Q: What does HSE give for MoCr4Al [F-43m] (uniaxial strain ε = +0.75% along [110])?
A: The mean atomic volume is 12 Å³/atom.

Task: estimate the MACE-MPA-0 (machine-learned potential) result for Ag3NO4 [P-43m].
Answer: mean atomic volume 14 Å³/atom

Task: estimate the SevenNet-l3i5 (machine-learned potential) result for ScTa2Ga4 [I4/mmm] (-0.75% equibiaxial strain in (001)).
Answer: mean atomic volume 18 Å³/atom

Q: What does GGA-PBEsol give for Cd2CoHgTe4 [Pmm2] (remark: doubtful: it relaxed to a cell whose proportions differ from the given one's by over 8%)?
A: The mean atomic volume is 31 Å³/atom.

Task: estimate the r²SCAN result for Sc2InGaN4 [Imm2].
Answer: mean atomic volume 14 Å³/atom

Task: estimate the GGA-PBEsol result for BaSrRhPb [R3m].
Answer: mean atomic volume 39 Å³/atom

Task: estimate the AM05 result for Na3GaI4 [I4/mmm] (+3% uniaxial strain along [110]).
Answer: mean atomic volume 35 Å³/atom

Q: What does GFN1-xTB (tight binding) give for NbS2 [P63/mmc] (started as P63/mmc) (remark: doubtful: it relaxed to a cell whose proportions differ from the given one's by over 8%)?
A: The mean atomic volume is 15 Å³/atom.

Task: estimate the r2SCAN+D3(BJ) result for W2VSe4Te2 [P3m1].
Answer: mean atomic volume 23 Å³/atom

Q: What does SCAN+rVV10 give for Y4AuZn [P4/mmm]?
A: The mean atomic volume is 26 Å³/atom.

Task: estimate the LDA result for GeSc2Te4 [R3m].
Answer: mean atomic volume 27 Å³/atom

Task: estimate the HSE result for Pd8In2SnPbSb4 [Cmmm].
Answer: mean atomic volume 20 Å³/atom